First-principles data

Task: estimate the HISS result for a Se vacancy with added 2 H near the interface of amorphous HfO2 on monolayer WSe2 (within 1L WSe2, 1.6 Å away from interface no. 1) (remark: one site in one model; the same calculation in HSE06 missed its lab check).
Answer: +2/+1 transition energy above the valence-band top of single-layer WSe2 0.26 eV, +1/0 transition energy above the valence-band top of single-layer WSe2 0.86 eV, 0/-1 transition energy above the valence-band top of single-layer WSe2 1.00 eV and -2/-3 transition energy above the valence-band top of single-layer WSe2 1.75 eV